First-principles data

[r2SCAN, with independent particles] tetragonal YOs2Si2 in I4/mmm, gap: HSE06: thickness giving an optical density (OD) of 3 at a wavelength of 193 nm = 51 nm, real part of the film's complex refractive index at 193 nm = 2.23, imaginary refractive index k of the film at 193 nm = 2.06
[r2SCAN, by a search for non-collinear orders] cubic FeIr7 in Fm-3m: net moment μ_net with unconstrained spin directions = 0.00 μB per formula unit
[GGA-PBEsol] tetragonal Sc4Zn in I4/mmm, wavelength: 633, thickness: 10: average 400–700 nm optical absorption per particle volume for a small spherical nanoparticle in water = 20.5 μm² per μm³, average 700–1350 nm optical absorption per particle volume for a small spherical nanoparticle in water = 7.3 μm² per μm³, mean imaginary relative permittivity ε″ due to interband transitions in the 800–2500 nm range = 34.4
[GGA-PBEsol] cubic Ni7Si in Fm-3m: average phonon-limited current spin polarization = 61 %, maximum spin polarization of the phonon-limited current over all directions = 61 %, magnitude of the mean phonon-limited current spin polarization = 61 %, phonon-limited electrical resistivity at 300 K in the lowest-resistivity direction = 8.57 μΩ-cm
[r2SCAN+rVV10, for the best-conducting or the mean polarisation] monoclinic BiFeO in P2/c (remark: above a zero of ε1 at 5.08 eV that is too damped to count): energy of the lowest-lying plasmon mode for the most conducting or the mean polarization = 11.20 eV
[G₀W₀@r2SCAN] orthorhombic CaCo2O4 in Pnma: calculated lowest direct QP bandgap (G0W0, before subtracting the exciton binding energy) = 1.99 eV
[HSE] orthorhombic MnVO4 in Cmcm: calculated bandgap energy = 2.8 eV
[Boltzmann equation in r2SCAN, with Sc's mass set to 118.7] calcite-type scandium borate, temperature: 300, grain: 20, mass of: Sc, mass: 118.7: relative coherence contribution to the lattice thermal conductivity at 300 K (BTE, r2SCAN, one element's mass changed) = 1.73 %, four-phonon scattering fraction for heat-carrying modes at 300 K from the Boltzmann transport equation with r2SCAN and an altered atomic mass for one element = 4.1 %, phonon MFP at 50% κL accumulation at 300 K from the r2SCAN BTE with the atomic mass of one element modified = 47.7 nm, a-axis lattice thermal conductivity κ_lat at 300 K with mass substitution on one element (r2SCAN, phonon BTE) = 12.10 W m⁻¹ K⁻¹, b-axis lattice thermal conductivity at 300 K (BTE, r2SCAN) with the atomic mass of one element changed = 12.10 W m⁻¹ K⁻¹, phonon thermal conductivity in the c direction at 300 K from the BTE with r2SCAN force constants and one element assigned a different mass = 13.03 W m⁻¹ K⁻¹